Computed values

pristine p(2×2)-reconstructed Si(100) with buckled dimers, Sn atom (in Cl2Sn; bonded to 2 Cl, and to Si of the surface) of reacted SnCl4 (split into Cl2Sn (on Si) and 2 × Cl (on Si)), areal coverage of 0.85 per square nanometer | r²SCAN+rVV10 (remark: other products may be lower) | min. Sn-Cl bond distance: 2.71 angstrom | maximum Sn–Cl bond length: 2.74 angstrom | adsorbate–substrate bond distance d(Sn–Si): 2.70 angstrom | height relative to the topmost heavy atom of the surface before adsorption: 2.0 angstrom
amorphous Al2O3 with 7.2 OH per nm², Sn atom (bonded to 4 Cl, and to O of the surface) of intact adsorbed SnCl4, coverage 0.90 per nm² | r²SCAN+rVV10 (remark: one small patch, and a learned potential made the glass; the surface is metastable, as it has a lower form) | min. Sn-Cl bond distance: 2.34 angstrom | maximum Sn–Cl bond length: 2.39 angstrom | adsorbate–substrate bond distance d(Sn–O): 2.20 angstrom | height relative to the topmost heavy atom of the surface before adsorption: 0.1 angstrom